Calculated properties

Si–H bond cleavage in SiH2(OH)-H by HF2⁻ in aqueous solution, 1 M etchant, 3 more waters treated explicitly, associative channel; ωB97M-V/SMD//B3LYP-D4 (remark: this method missed its lab check; the change with temperature is unreliable); Gibbs energy barrier at 80 °C (largest rise from the reactants or any minimum reached first): 63.6 kJ/mol; log10 of the Eyring rate per bond in s⁻¹ (80 °C, 1 mol/L of etchant): 3.5
H3PO4 attack on a SiF3-NHSi(CH3)3 cluster representing SiCN with Si–N bond rupture in aqueous medium, 1 M etchant, 3 more waters treated explicitly, associative channel; ωB97M-V/SMD//B3LYP-D4 (remark: this method missed its lab check; the change with temperature is unreliable; rough, as its top isn't a saddle; ωB97M-V's Si-N barriers are far below those from measured etch rates); Gibbs energy barrier at 80 °C (largest rise from the reactants or any minimum reached first): 62.8 kJ/mol; log10 of the Eyring rate per bond in s⁻¹ (80 °C, 1 mol/L of etchant): 3.6; Gibbs energy barrier at 160 °C (largest rise from the reactants or any minimum reached first): 61.8 kJ/mol; log10 of the Eyring rate per bond in s⁻¹ (160 °C, 1 mol/L of etchant): 5.5
wet-etch step in which aqueous H2PO4⁻ breaks the W-O bond of the WO3 cluster model WO2(OH)-OWO2OH, microsolvated by 3 extra waters, 1 mol/L etchant, metal binds the entering ligand first; ωB97M-V/SMD//B3LYP-D4 (remark: this method missed its lab check; the change with temperature is unreliable; the metal has fewer neighbors than in many solids, so may react far more easily than its film; the metal may hold too few waters; ωB97M-V's barriers on metals are below measured ones; forms with a further bridge, which can be much lower, were left out); Gibbs energy barrier at 80 °C (largest rise from the reactants or any minimum reached first): 36.6 kJ/mol; log10 of the Eyring rate per bond in s⁻¹ (80 °C, 1 mol/L of etchant): 7.5; Gibbs energy barrier at 160 °C (largest rise from the reactants or any minimum reached first): 36.6 kJ/mol; log10 of the Eyring rate per bond in s⁻¹ (160 °C, 1 mol/L of etchant): 8.5
aqueous Y-O scission with H2O2 as the etching species (no O-O cleavage, Y(OH)2(H2O)-OY(OH)2(H2O) cluster for Y2O3), microsolvated by 3 extra waters, 1 mol/L etchant, metal binds the entering ligand first; ωB97M-V/SMD//B3LYP-D4 (remark: this method missed its lab check; the change with temperature is unreliable; the metal has fewer neighbors than in many solids, so may react far more easily than its film; the metal may hold too few waters; ωB97M-V's barriers on metals are below measured ones; forms with a further bridge, which can be much lower, were left out); Gibbs energy barrier at 80 °C (largest rise from the reactants or any minimum reached first, even off the path): 50.7 kJ/mol; log10 of the Eyring rate per bond in s⁻¹ (80 °C, 1 mol/L of etchant): 5.4
rupture of the Si–O linkage of Si(OSiH3)(OH)2-OH (a molecular model of SiO2) on attack by HF together with HCl in water, explicit solvation by 3 extra waters, 1 molar etchant in preassociated form, associative channel; ωB97M-V/SMD//B3LYP-D4 (remark: this method missed its lab check; the change with temperature is unreliable); Gibbs energy barrier at 80 °C (largest rise from the reactants or any minimum reached first): 67.1 kJ/mol; log10 of the Eyring rate per bond in s⁻¹ (80 °C, 1 mol/L of preassociated etchant): 2.9
aqueous cleavage of the Si-O bond of Si(OH)2-O in the ring Si(OH)2O(SiH2O)4 (a cluster model of SiO2) by two HF, explicit solvation by 3 extra waters, 1 molar etchant in preassociated form, associative channel; ωB97M-V/SMD//B3LYP-D4 (remark: this method missed its lab check; the change with temperature is unreliable); Gibbs energy barrier at 80 °C (largest rise from the reactants or any minimum reached first): 62.0 kJ/mol; log10 of the Eyring rate per bond in s⁻¹ (80 °C, 1 mol/L of preassociated etchant): 3.7
wet-etch step in which aqueous HF2⁻ breaks the Si-N bond of the SiCN cluster model SiF3-N(CH3)2, 1 M etchant, 3 more waters treated explicitly, associative channel; ωB97M-V/SMD//B3LYP-D4 (remark: this method missed its lab check; the change with temperature is unreliable; ωB97M-V's Si-N barriers are far below those from measured etch rates); Gibbs energy barrier at 80 °C (largest rise from the reactants or any minimum reached first): 57.5 kJ/mol; log10 of the Eyring rate per bond in s⁻¹ (80 °C, 1 mol/L of etchant): 4.4
Si-O bond breaking by H3PO4 in the water-solvated Si(CH3)(OH)2-OSiH3 cluster model of a low-permittivity organosilicate, 1 M etchant, 2 more waters treated explicitly, associative channel; ωB97M-V/SMD//B3LYP-D4 (remark: this method missed its lab check; the change with temperature is unreliable); Gibbs energy barrier at 80 °C (largest rise from the reactants or any minimum reached first): 89.7 kJ/mol; log10 of the Eyring rate per bond in s⁻¹ (80 °C, 1 mol/L of etchant): -0.4; Gibbs energy barrier at 160 °C (largest rise from the reactants or any minimum reached first): 104.6 kJ/mol; log10 of the Eyring rate per bond in s⁻¹ (160 °C, 1 mol/L of etchant): 0.3
solution-phase oxidation by HO2⁻ of the Si–Ge linkage in SiH2(GeH3)–GeH3 (a cluster mimicking SiGe, with water as solvent), 2 additional explicit water molecules, 1 M etchant, stepwise oxidation; ωB97M-V/SMD//B3LYP-D4 (remark: this method missed its lab check; the change with temperature is unreliable; ωB97M-V's barriers for Ge and SiGe are far above those from measured etch rates); Gibbs energy barrier at 80 °C (largest rise from the reactants or any minimum reached first): 63.6 kJ/mol; log10 of the Eyring rate per bond in s⁻¹ (80 °C, 1 mol/L of etchant): 3.5
acid hydrolysis of the Ti–N bond by aqueous H3O⁺ in the TiF3-NH2 cluster model of an oxidized titanium nitride surface, with 3 extra water molecules treated explicitly, 1 mol L⁻¹ etchant, via hydrolysis; ωB97M-V/SMD//B3LYP-D4 (remark: this method missed its lab check; the change with temperature is unreliable; the metal has fewer neighbors than in many solids, so may react far more easily than its film; the metal may hold too few waters; ωB97M-V's barriers on metals are below measured ones); Gibbs energy barrier at 80 °C (largest rise from the reactants or any minimum reached first): 60.1 kJ/mol; log10 of the Eyring rate per bond in s⁻¹ (80 °C, 1 mol/L of etchant): 4.0; Gibbs energy barrier at 160 °C (largest rise from the reactants or any minimum reached first): 59.4 kJ/mol; log10 of the Eyring rate per bond in s⁻¹ (160 °C, 1 mol/L of etchant): 5.8
the aqueous oxidation of the Si-Si bond of SiF3-SiH2SiH3 (a cluster model of silicon) by HO2⁻, 3 further explicit waters, etchant at 1 mol/L, multistep oxidation; ωB97M-V/SMD//B3LYP-D4 (remark: this method missed its lab check; the change with temperature is unreliable; another path, with a much lower barrier, may be taken instead); Gibbs energy barrier at 80 °C (largest rise from the reactants or any minimum reached first): 66.5 kJ/mol; log10 of the Eyring rate per bond in s⁻¹ (80 °C, 1 mol/L of etchant): 3.0
HF attack on a Ti(OH)3-OTi(OH)3 cluster representing TiO2 with Ti–O bond rupture in aqueous medium, microsolvated by 3 extra waters, 1 mol/L etchant, metal binds the entering ligand first; ωB97M-V/SMD//B3LYP-D4 (remark: this method missed its lab check; the change with temperature is unreliable; the metal has fewer neighbors than in many solids, so may react far more easily than its film; the metal may hold too few waters; ωB97M-V's barriers on metals are below measured ones; forms with a further bridge, which can be much lower, were left out); Gibbs energy barrier at 80 °C (largest rise from the reactants or any minimum reached first): 44.9 kJ/mol; log10 of the Eyring rate per bond in s⁻¹ (80 °C, 1 mol/L of etchant): 6.2
Si-Br bond cleavage in Si(SiH3)3-Br (cluster model of halogen-etched Si) by aqueous OH⁻, adduct-free direct pathway, 1 M etchant, 3 added explicit waters; ωB97M-V/SMD//B3LYP-D4 (remark: this method missed its lab check; the change with temperature is unreliable; rough, as its top isn't a saddle); Gibbs energy barrier at 80 °C (largest rise from the reactants or any minimum reached first): 40.3 kJ/mol; log10 of the Eyring rate per bond in s⁻¹ (80 °C, 1 mol/L of etchant): 6.9
the aqueous cleavage of the Ta-N bond of TaO(OH)2-NHTaO(OH)2 (a cluster model of the oxidised surface of a nitride of Ta) by HO2⁻ (keeping its O-O bond), 3 further explicit waters, etchant at 1 mol/L, a path on which the metal first binds the new group; ωB97M-V/SMD//B3LYP-D4 (remark: this method missed its lab check; the change with temperature is unreliable; the metal has fewer neighbors than in many solids, so may react far more easily than its film; the metal may hold too few waters; ωB97M-V's barriers on metals are below measured ones; forms with a further bridge, which can be much lower, were left out); Gibbs energy barrier at 80 °C (largest rise from the reactants or any minimum reached first): 64.6 kJ/mol; log10 of the Eyring rate per bond in s⁻¹ (80 °C, 1 mol/L of etchant): 3.3
the aqueous cleavage of the Si-N bond of SiF3-NHSiH3 (a cluster model of silicon nitride) by F⁻, 6 further explicit waters, etchant at 1 mol/L, associative path; ωB97M-V/SMD//B3LYP-D4 (remark: this method missed its lab check; the change with temperature is unreliable; another path, with a much lower barrier, may be taken instead; ωB97M-V's Si-N barriers are far below those from measured etch rates); Gibbs energy barrier at 80 °C (largest rise from the reactants or any minimum reached first): 37.6 kJ/mol; log10 of the Eyring rate per bond in s⁻¹ (80 °C, 1 mol/L of etchant): 7.3
reaction Si(SiH3)F2-SiH3 + OH⁻ (Si-Si cleavage, aqueous, Si cluster model), 1 M etchant, 6 more waters treated explicitly, associative channel; ωB97M-V/SMD//B3LYP-D4 (remark: this method missed its lab check; the change with temperature is unreliable; the vibrations don't confirm a saddle); Gibbs energy barrier at 80 °C (largest rise from the reactants or any minimum reached first): 41.2 kJ/mol; log10 of the Eyring rate per bond in s⁻¹ (80 °C, 1 mol/L of etchant): 6.8
aqueous cleavage of the Si-O bond of Si(OH)2F-OH by HO2⁻ (keeping its O-O bond), 1 M etchant, 3 more waters treated explicitly, associative channel; ωB97M-V/SMD//B3LYP-D4 (remark: this method missed its lab check; the change with temperature is unreliable); Gibbs energy barrier at 80 °C (largest rise from the reactants or any minimum reached first): 58.4 kJ/mol; log10 of the Eyring rate per bond in s⁻¹ (80 °C, 1 mol/L of etchant): 4.2
aqueous silicon–hydrogen bond oxidation in the Si(SiH3)3–H cluster model of Si with H2O2 as the oxidizer, 3 extra explicit waters, c(etchant) = 1 mol/L, oxidation in one step; ωB97M-V/SMD//B3LYP-D4 (remark: this method missed its lab check; the change with temperature is unreliable); Gibbs energy barrier at 80 °C (largest rise from the reactants or any minimum reached first): 157.0 kJ/mol; log10 of the Eyring rate per bond in s⁻¹ (80 °C, 1 mol/L of etchant): -10.4
the aqueous cleavage of the Si-Si bond of Si(SiH3)(OH)2-SiH3 (a cluster model of silicon) by water, 6 further explicit waters, in pure water, associative path; ωB97M-V/SMD//B3LYP-D4 (remark: this method missed its lab check; the change with temperature is unreliable); Gibbs energy barrier at 80 °C (largest rise from the reactants or any minimum reached first): 93.7 kJ/mol; log10 of the Eyring rate per bond in s⁻¹ (80 °C, in pure water): -1.0; Gibbs energy barrier at 160 °C (largest rise from the reactants or any minimum reached first): 109.6 kJ/mol; log10 of the Eyring rate per bond in s⁻¹ (160 °C, in pure water): -0.3
aqueous In-O scission with H2O2 as the etching species (no O-O cleavage, InCl2(H2O)-OIn(OH)2(H2O) cluster for In2O3), microsolvated by 3 extra waters, 1 mol/L etchant, metal binds the entering ligand first; ωB97M-V/SMD//B3LYP-D4 (remark: this method missed its lab check; the change with temperature is unreliable; the metal has fewer neighbors than in many solids, so may react far more easily than its film; the metal may hold too few waters; ωB97M-V's barriers on metals are below measured ones; forms with a further bridge, which can be much lower, were left out); Gibbs energy barrier at 80 °C (largest rise from the reactants or any minimum reached first): 38.9 kJ/mol; log10 of the Eyring rate per bond in s⁻¹ (80 °C, 1 mol/L of etchant): 7.1
aqueous oxidation of the Si-H bond of Si-H at a corner of a ten-atom cage cut from silicon and capped with H, as on a (111) face (a cluster model of silicon) by H2SO5, 3 additional explicit water molecules, 1 M preassociated etchant, single-step oxidation; ωB97M-V/SMD//B3LYP-D4 (remark: this method missed its lab check; the change with temperature is unreliable; B3LYP-D4 and ωB97M-V disagree, so the saddle may be misplaced; probably too high, as this functional overestimates saddles with a long O-O bond); Gibbs energy barrier at 80 °C (largest rise from the reactants or any minimum reached first): 146.4 kJ/mol; log10 of the Eyring rate per bond in s⁻¹ (80 °C, 1 mol/L of preassociated etchant): -8.8; Gibbs energy barrier at 130 °C (largest rise from the reactants or any minimum reached first): 155.1 kJ/mol; log10 of the Eyring rate per bond in s⁻¹ (130 °C, 1 mol/L of preassociated etchant): -7.2
hydrolysis of the Ta–O bond in the Ta2O5 cluster model TaO(OH)2-OTaO(OH)2 by H2O in aqueous solution, cluster-continuum, 1 added explicit waters, pure H2O, hydrolysis path; ωB97M-V/SMD//B3LYP-D4 (remark: this method missed its lab check; the change with temperature is unreliable; rough, as its top isn't a saddle; the metal has fewer neighbors than in many solids, so may react far more easily than its film; the metal may hold too few waters; ωB97M-V's barriers on metals are below measured ones; forms with a further bridge, which can be much lower, were left out); Gibbs energy barrier at 80 °C (largest rise from the reactants or any minimum reached first): 59.5 kJ/mol; log10 of the Eyring rate per bond in s⁻¹ (80 °C, in pure water): 4.1; Gibbs energy barrier at 160 °C (largest rise from the reactants or any minimum reached first): 61.8 kJ/mol; log10 of the Eyring rate per bond in s⁻¹ (160 °C, in pure water): 5.5
the aqueous cleavage of the Si-O bond of Si(CH3)(OH)2-OSiH3 (a cluster model of a low-k organosilicate) by water, 6 further explicit waters, in pure water, associative path; ωB97M-V/SMD//B3LYP-D4 (remark: this method missed its lab check; the change with temperature is unreliable); Gibbs energy barrier at 80 °C (largest rise from the reactants or any minimum reached first): 115.6 kJ/mol; log10 of the Eyring rate per bond in s⁻¹ (80 °C, in pure water): -4.2; Gibbs energy barrier at 160 °C (largest rise from the reactants or any minimum reached first): 133.2 kJ/mol; log10 of the Eyring rate per bond in s⁻¹ (160 °C, in pure water): -3.1
cleavage of the Si–Si bond in the Si cluster model Si(SiH3)(OH)2-SiH3 by aqueous F⁻, associative path, 1 extra explicit water, 1 M etchant; ωB97M-V/SMD//B3LYP-D4 (remark: this method missed its lab check; the change with temperature is unreliable; with so few waters the barrier may be far off); Gibbs energy barrier at 80 °C (largest rise from the reactants or any minimum reached first): 15.9 kJ/mol; log10 of the Eyring rate per bond in s⁻¹ (80 °C, 1 mol/L of etchant): 10.5
Si–Si bond-breaking reaction in H2O solution between the OH⁻ anion and a corner Si(OH)-Si unit of the H-saturated Si10 cage representing a silicon (111) facet, 1 M etchant, 3 more waters treated explicitly, associative channel; ωB97M-V/SMD//B3LYP-D4 (remark: this method missed its lab check; the change with temperature is unreliable); Gibbs energy barrier at 80 °C (largest rise from the reactants or any minimum reached first): 59.4 kJ/mol; log10 of the Eyring rate per bond in s⁻¹ (80 °C, 1 mol/L of etchant): 4.1
the aqueous cleavage of the Si-O bond of Si(C2H5)(CH3)2-OSiH3 (a cluster model of a silylated oxide or low-k film) by OH⁻, 3 further explicit waters, etchant at 1 mol/L, associative path; ωB97M-V/SMD//B3LYP-D4 (remark: this method missed its lab check; the change with temperature is unreliable); Gibbs energy barrier at 80 °C (largest rise from the reactants or any minimum reached first): 81.2 kJ/mol; log10 of the Eyring rate per bond in s⁻¹ (80 °C, 1 mol/L of etchant): 0.9
aqueous cleavage of the Si-N bond of SiCl(OH)2-NHSiH3 (a cluster model of nitride with leftover Cl) by HF2⁻ with NH4⁺, explicit solvation by 3 extra waters, 1 molar etchant in preassociated form, associative channel; ωB97M-V/SMD//B3LYP-D4 (remark: this method missed its lab check; the change with temperature is unreliable; ωB97M-V's Si-N barriers are far below those from measured etch rates); Gibbs energy barrier at 80 °C (largest rise from the reactants or any minimum reached first): 49.7 kJ/mol; log10 of the Eyring rate per bond in s⁻¹ (80 °C, 1 mol/L of preassociated etchant): 5.5
Si–N bond cleavage in the silicon nitride cluster model Si(NH2)F2-N(SiH3)2 by HF with H3PO4 in aqueous solution, explicit solvation by 3 extra waters, 1 molar etchant in preassociated form, associative channel; ωB97M-V/SMD//B3LYP-D4 (remark: this method missed its lab check; the change with temperature is unreliable; another of the molecules may react from a side branch more easily; rough, as its top isn't a saddle; ωB97M-V's Si-N barriers are far below those from measured etch rates); Gibbs energy barrier at 80 °C (largest rise from the reactants or any minimum reached first): 38.1 kJ/mol; log10 of the Eyring rate per bond in s⁻¹ (80 °C, 1 mol/L of preassociated etchant): 7.2; Gibbs energy barrier at 160 °C (largest rise from the reactants or any minimum reached first): 53.7 kJ/mol; log10 of the Eyring rate per bond in s⁻¹ (160 °C, 1 mol/L of preassociated etchant): 6.5
aqueous cleavage of the Ge-O bond of Ge(GeH3)2(OH)-OGeH3 (a cluster model of germanium's native oxide) by acid hydrolysis with H3O⁺, 1 M etchant, 3 more waters treated explicitly, associative channel; ωB97M-V/SMD//B3LYP-D4 (remark: this method missed its lab check; the change with temperature is unreliable); Gibbs energy barrier at 80 °C (largest rise from the reactants or any minimum reached first): 42.1 kJ/mol; log10 of the Eyring rate per bond in s⁻¹ (80 °C, 1 mol/L of etchant): 6.6; Gibbs energy barrier at 160 °C (largest rise from the reactants or any minimum reached first): 58.3 kJ/mol; log10 of the Eyring rate per bond in s⁻¹ (160 °C, 1 mol/L of etchant): 5.9
the aqueous cleavage of the Zn-O bond of Zn(OH)(H2O)2-OIn(OH)2(H2O) (a cluster model of an oxide of In, Ga, Zn or Sn, such as IGZO or ITO) by acid hydrolysis with H3O⁺, 3 further explicit waters, etchant at 1 mol/L, hydrolysis; ωB97M-V/SMD//B3LYP-D4 (remark: this method missed its lab check; the change with temperature is unreliable; the metal has fewer neighbors than in many solids, so may react far more easily than its film; the metal may hold too few waters; ωB97M-V's barriers on metals are below measured ones; forms with a further bridge, which can be much lower, were left out); Gibbs energy barrier at 80 °C (largest rise from the reactants or any minimum reached first): 28.8 kJ/mol; log10 of the Eyring rate per bond in s⁻¹ (80 °C, 1 mol/L of etchant): 8.6; Gibbs energy barrier at 160 °C (largest rise from the reactants or any minimum reached first): 30.2 kJ/mol; log10 of the Eyring rate per bond in s⁻¹ (160 °C, 1 mol/L of etchant): 9.3
the aqueous cleavage of the Si-N bond of Si(NH2)2F-N(SiH3)2 (a cluster model of silicon nitride) by H2PO4⁻, 3 further explicit waters, etchant at 1 mol/L, associative path; ωB97M-V/SMD//B3LYP-D4 (remark: this method missed its lab check; the change with temperature is unreliable; probably overstates the barrier, as another protonated group would leave first; ωB97M-V's Si-N barriers are far below those from measured etch rates); Gibbs energy barrier at 80 °C (largest rise from the reactants or any minimum reached first): 51.0 kJ/mol; log10 of the Eyring rate per bond in s⁻¹ (80 °C, 1 mol/L of etchant): 5.3; Gibbs energy barrier at 160 °C (largest rise from the reactants or any minimum reached first): 62.1 kJ/mol; log10 of the Eyring rate per bond in s⁻¹ (160 °C, 1 mol/L of etchant): 5.5
reaction of F⁻ with Si(OH)3-CH2F in water that breaks the Si-C bond (cluster model of an as-made or post-plasma low-k film), 1 M etchant, 3 more waters treated explicitly, associative channel; ωB97M-V/SMD//B3LYP-D4 (remark: this method missed its lab check; the change with temperature is unreliable); Gibbs energy barrier at 80 °C (largest rise from the reactants or any minimum reached first): 138.3 kJ/mol; log10 of the Eyring rate per bond in s⁻¹ (80 °C, 1 mol/L of etchant): -7.6